Simulation summary

Calculations on trigonal BaMgPH (P3m1) with PBEsol yield a B0 of 43 GPa.
Calculations on triclinic AgAlCl₃I (P1) with PBEsol yield a formation energy from the elements of -1.09 eV atom⁻¹.
Calculations on tetragonal HfZrCu₂Sn₄ (P4mm) with MVS yield an electronic DOS in a window of about ±0.4 eV centered on the Fermi energy of 0.401 states/eV per atom.
With SOGGA, we obtain for monoclinic Cs₂AuCuTeSe (C2/m) (2/2 superlattice) a calculated E_gap of 1.47 eV.
With r2SCAN, we obtain for Ti₂GaC MAX phase (P6₃/mmc) a formation energy from the elements of -0.88 eV atom⁻¹.
Calculations on tetragonal FeCoNi₂ (P4/mmm) with LDA (remark: doubtful: it includes the strain energy of another functional's geometry) yield a formation energy from the elements of -0.04 eV atom⁻¹.
With r2SCAN, we obtain for orthorhombic Mn₂FeCo (Amm2) (1/1 superlattice) a mean atomic volume of 10.2 Å3/atom.
With r²SCAN+D3(BJ), we obtain for monoclinic HfZrTi₂Te₈ (P2/m) (1/1 superlattice) a mean Zr–neighbor distance (6 nearest neighbors) of 2.874 Å and a mean Hf–neighbor distance (6 nearest neighbors) of 2.852 Å.
With r2SCAN, we obtain for hexagonal YPt₂Pb (P6₃/mmc) an electronic DOS in a window of about ±0.4 eV centered on the Fermi energy of 0.456 states/eV per atom.
Calculations on orthorhombic RbKNb₂O₆ (Amm2) (1/1 superlattice) with HSE06 yield a mass density of 5.056 g cm⁻³, an average nearest-neighbor distance of 2.057 Å, a unit-cell edge length a of 7.901 Å, a lattice parameter b of 5.793 Å, a lattice constant c of 5.833 Å and a mean K–neighbor distance (12 nearest neighbors) of 2.856 Å.
Calculations on a sheet of ErHCl (two layers, parallel, Cl over H) with r²SCAN+D3(BJ) yield a magnetic moment of 0.95 μB per atom.
Calculations on orthorhombic IrCd₂Sn₂ (Aea2) (1/1 superlattice) with HSE06 yield an electronic DOS in a window of about ±0.4 eV centered on the Fermi energy of 0.409 states/eV per atom.
Calculations on tetragonal Ca₆SnGeO₂ (P4/mmm) (1/1 superlattice) with PBEsol yield a mean atomic volume of 21.2 Å3/atom.
With PBEsol, we obtain for orthorhombic Ti₂TaWMo₂Co₂ (Pmm2) (1/1 superlattice) a magnetic moment of 0.16 μB per atom.
Calculations on tetragonal Co₂HfSi₂ (I4/mmm) with BEEF-vdW yield a mean atomic volume of 13.4 Å3/atom.
With MACE-MPA-0 (machine-learned potential), we obtain for Sr4NiCo3 (Pmm2) a shear modulus (VRH average) of 16.63 GPa, an E_VRH of 42.32 GPa, a highest phonon frequency at q = 0 for the cell used in the calculation of 239.7 cm-1, a ν_VRH of 0.272, an aggregate compressional wave velocity VP of 3.422 km s⁻¹ and a transverse sound velocity vt of the polycrystalline aggregate of 1.914 km s⁻¹.
Calculations on orthorhombic TaCuNiPd (Pmm2) (2/2 superlattice) with EAM (force field) yield a mean atomic volume of 13.6 Å3/atom.
With WC, we obtain for B82-Zr₂Al (P6₃/mmc) an electronic DOS in a window of about ±0.4 eV centered on the Fermi energy of 0.975 states/eV per atom.
With HSE06, we obtain for Rb2Al2AsP (P2/c) (2 + 2 superlattice) an orientationally averaged effective hole mass (harmonic average) of 0.452 mₑ.
Calculations on CePt4 (I4/mmm) with PBEsol yield a B0 of 192 GPa.
Calculations on tetragonal SnGeS₄ (I4̄) (1/1 superlattice) with HLE17 yield a calculated E_gap of 2.56 eV.
Calculations on LaAg2In2 (I4/mmm) with PET-OMat-S (machine-learned potential) yield a highest phonon frequency at q = 0 for the cell used in the calculation of 171.2 cm-1.
Calculations on La2AgAuO4 (P-1) (1 + 1 superlattice) with SevenNet-0+D3(BJ) (machine-learned potential) yield a shear modulus (VRH average) of 29.47 GPa, an E_VRH of 80.23 GPa, a highest phonon frequency at q = 0 for the cell used in the calculation of 550.3 cm-1, a ν_VRH of 0.361, an aggregate compressional wave velocity VP of 4.271 km s⁻¹ and a transverse sound velocity vt of the polycrystalline aggregate of 1.992 km s⁻¹.
Calculations on Ba2Mg4Au2ZnCd (P4mm) (2 + 2 superlattice) with HSEsol+SOC yield a calculated E_gap of 0.00 eV.
Calculations on tetragonal Ti₄IrCu (P4/mmm) with r2SCAN yield a unit-cell edge length a of 3.013 Å, a lattice constant c of 10.14 Å, a mass density of 8.070 g cm⁻³, an average nearest-neighbor distance of 2.685 Å and a mean Ti–neighbor distance (14 nearest neighbors) of 2.904 Å.
With HSE06, we obtain for orthorhombic GeS (Pnma) a calculated E_gap of 1.69 eV. Experimentally, it has a band gap of 1.6 eV.
Calculations on tetragonal Pd₂AlGa (P4/mmm) (1/1 superlattice) with TM yield a formation energy from the elements of -0.73 eV atom⁻¹.
With PBEsol, we obtain for ScAgCdP2 (P3m1) (remark: doubtful: the gap is so narrow that the bands may be inverted) a CBM effective mass of 0.51 mₑ.
Calculations on tetragonal BaSrGa₆Al₂ (P4mm) (1/1 superlattice) with MACE-MPA-0 (machine-learned potential) yield a B0 of 46 GPa.
With r2SCAN, we obtain for hexagonal CsZnAs (P6₃/mmc) a mean atomic volume of 30.7 Å3/atom.
Calculations on CuAl2-type Cr₂B with PBEsol+DMFT yield a max. long-lived d moment (PM state) of 0.204 Bohr magnetons, a largest instantaneous d-electron local moment of 1.911 Bohr magnetons and a quasiparticle mass enhancement of 1.251.
With HSE06+BSE, we obtain for monoclinic Hf₂SiGeO₈ (P2/c) (2/2 superlattice) a refractive index n at 589 nm with electron-hole interaction of 2.039.